Calculated properties

We ran PBEsol on HSE06 geometries on Li on the Mg site adjacent to Na on the Mg site in magnesium monoxide (charge 0, spin 1, about C2v symmetry, nucleus: Mg with 6 O at 2.07 to 2.15 Å, 2.15 Å from the atom with the most spin, mean of 4 alike) (remark: HSE06, which gave the structure, may spread the hole too far) and found that its e²qQ/h for ²⁵Mg is 1.47 MHz and its atomic spin population (Voronoi partitioning) is -0.004 electrons.
When a Zn atom (bonded to 4 O; 2.67 Å from the defect) at an O vacancy with one H 4.4 Å away (charge +1; as H on metal; the missing O was bonded to 2 Ga and 1 Zn; the metals nearest to the vacant site are Ga at 1.8 Å, Ga at 2.0 Å, Zn at 2.7 Å, Zn at 2.9 Å and Zn at 3.2 Å) in amorphous InGaZnO4 quenched at 3 K/ps is calculated with DFT-r2SCAN (remark: such values missed their lab check; a learned potential made the glass), the ⁶⁷Zn quadrupole coupling constant (C_Q) is 31.1 MHz and the asymmetry parameter η of the electric field gradient tensor is 0.44.
We ran rev-vdW-DF2//r2SCAN+rVV10 on the etch step CH3F(g) → CH3 (on 1 O) + F (on 3 La), with the surface's La-O formed (CH3F breaking its C-F bond) on h-La2O3(0001), bare (1.20 nm² cell) (remark: not checked against measurements) and found that its adsorption energy ΔE_ads of the unreacted species (more negative = more strongly bound) is -0.36 eV and its E(product) − E(separated reactants) is -1.42 eV.
When gaseous SbCl3(thf) (name: trichloro(tetrahydrofuran)antimony) is calculated with binary-encounter-Bethe (BEB) theory on Hartree-Fock orbitals with an ωB97M-V threshold (remark: not checked against measurements), the total ionization cross section at an incident electron energy of 70 eV is 23.9 Å², the total ionization cross section at an incident electron energy of 100 eV is 23.2 Å², the total ionization cross section at an incident electron energy of 200 eV is 18.3 Å², the total ionization cross section at an incident electron energy of 500 eV is 10.6 Å² and the total ionization cross section at an incident electron energy of 1000 eV is 6.42 Å².
We ran optB88-vdW//rev-vdW-DF2 on the reaction RhCl3* → RhCl2* + Cl* on Si-terminated MnP-type RhSi(011) (axes b < a < c) precovered with 20.2 Rh per nm² (1.58 nm² cell) (remark: the same calculation in rev-vdW-DF2 missed its lab check on clean surfaces' barriers; an adsorbed state may be short-lived; it may split as it lands; the saddle is mainly another motion than the bond's breaking) and found that its reaction barrier measured from the adsorbed reactant is 0.19 eV.
We ran r2SCAN with a full core hole on an O atom (of a hydroxyl; neighbours Zn at 2.04 Å (which has 4 O), In at 2.25 Å (6 O), In at 2.37 Å (6 O); H at 0.969 Å; 0.97 Å from the defect) at interstitial H (charge +1; as a hydroxyl; nearest metals Zn at 2.3 Å, Zn at 2.3 Å, In at 2.5 Å, In at 2.6 Å and In at 2.7 Å) in amorphous In-Zn oxide (In:Zn = 5:1) (1 eV broadening, energy scale calibrated to ZnO's measured peak) (remark: not checked against measurements; a learned potential made the glass) and found that its O K-edge XANES peak height (absolute cross section, peak 1 of 2) is 1.69 Mb and its cross section at the 2nd of 2 maxima in the O K-edge NEXAFS is 1.06 Mb.
When Au diffusing by the vacancy mechanism in vanadium(III) nitride [No. 187] (on N's site, paired with a vacancy of N, rich limits set by the pure elements or spontaneous vacancies, ignoring other compounds) is calculated with DFT-r2SCAN (remark: this method missed its lab check; an upper bound; diffusion in real samples may be far faster), the V-rich activation energy for diffusion via equilibrium vacancies is 3.69 eV and the N-rich activation energy for diffusion via equilibrium vacancies is 6.40 eV.
When an ordered monolayer of the aminosilane C22H49NSi (O-H* + R-SiMe2(NMe2) → O-SiMe2R* + HNMe2, R = octadecyl) on Si(111), with one OH on each top Si atom is calculated with optB88-vdW on rev-vdW-DF2 geometries (remark: this kind of calculation missed its lab check), the surface coverage that minimizes the energy per molecule (out of 2.23, 2.61 and 3.13) is 2.61 molecules/nm².
We ran r2SCAN on HSE06 geometries on Sc on Ga's site next to a vacancy of N in wurtzite GaN [P63mc] (charge +2, spin 1/2, about Cs symmetry, nucleus: Ga with 4 N at 1.92 to 2.00 Å, 6.04 Å from the atom with the most spin, mean of 2 alike) and found that its ⁶⁹Ga quadrupole coupling constant is 17.8 MHz and its atomic spin population (Voronoi partitioning) is 0.003 electrons.
When a Ge dangling bond backed by two Si and one Ge near the interface of SiO2 on relaxed Si0.75Ge0.25(001) (0.9 Å into the Si0.75Ge0.25 from interface 1, total charge 0, reaction: Ge• + HF → Ge-F + H) is calculated with LC-ωPBE (remark: one path at one site in one model; the released atom ends up bonded, not free; not checked against measurements), the activation barrier in the forward direction is 1.64 eV.
We ran DFT-r2SCAN on an O atom (bonded to 1 Ga and 2 Zn; 3.13 Å from the defect) at an O vacancy (charge +2; the missing O was bonded to 1 Ga and 2 Zn; nearest metals Zn at 1.7 Å, Ga at 2.6 Å, Zn at 3.1 Å, Zn at 3.2 Å and Ga at 3.3 Å) in Ga-Zn-O in the amorphous phase (Ga:Zn at. ratio 1:2) (remark: such values missed their lab check; a learned potential made the glass) and found that its ¹⁷O C_Q is 4.91 MHz and its asymmetry parameter η of the electric field gradient tensor is 0.29.
When an ordered monolayer of the aminosilane C16H37NSi (O-H* + R-SiMe2(NMe2) → O-SiMe2R* + HNMe2, R = dodecyl) on hydroxylated wurtzite ZnO(0001), with 5.6 bridging OH per nm² (2.22 molecules per nm², 2 per cell) is calculated with BEEF-vdW on rev-vdW-DF2 geometries (remark: this kind of calculation missed its lab check; the polar slab has an unscreened field; such changes were mostly too negative), the work function shift ΔΦ on coating (vacuum-level step, excluding band bending) is 0.65 eV.
We ran HISS on an O vacancy next to 2 substitutional N on 2 neighboring O sites, near the interface of amorphous Al2O3 on amorphous In3GaZn2O8 (0.4 Å into the amorphous In3GaZn2O8 from interface 1) (remark: one site in one model; a metastable level in HSE06; involves a charge at which two N have bonded as N2 or its anion; includes a wider rearrangement of the stack; a broken-symmetry spin state; the same calculation in HSE06 missed its lab check) and found that its +3/+2 trap level above the valence band edge of amorphous In3GaZn2O8 is 2.19 eV.
We ran DFT-r2SCAN on a Zn atom (bonded to 4 O; 2.85 Å from the defect) at interstitial H (charge -1; as H on metal; nearest metals Ga at 1.5 Å, Zn at 2.8 Å, Zn at 2.9 Å, Ga at 3.1 Å and Ga at 3.2 Å) in Ga-Zn-O in the amorphous phase (Ga:Zn at. ratio 1:1) (remark: such values missed their lab check; a learned potential made the glass; usually not the lowest form at this charge) and found that its ⁶⁷Zn quadrupole coupling constant (C_Q) is -24.1 MHz and its asymmetry parameter η of the electric field gradient tensor is 0.28.
We ran TASK on r2SCAN geometries on F-43m 3C-SiC with 1.56% S occupancy of the Si site (7.6×10²⁰ cm⁻³) (periodic array of neutral dopants, at the undoped r2SCAN lattice, site symmetry -43m, no spin-orbit coupling) (remark: not checked against measurements; another form is close in energy, and other methods may prefer it) and found that its rigid-band Fermi level above the CBM of the pristine host at the same electron density is 0.688 eV and its density of states at the Fermi energy for a rigid-band model of the pristine host with equal electron density is 3.7e+21 per eV per cm³.
When RuO4 on clean GaAs(110) (coverage 0.74 per nm², intact) is calculated with ωB97M-V//r2SCAN+rVV10 (remark: the same calculation in r2SCAN+rVV10 missed its lab check; partly dissociated, with a bond stretched by over 18%; a bond of the surface opens), the adsorbate binding energy Eb (more negative = stronger binding) is -3.54 eV.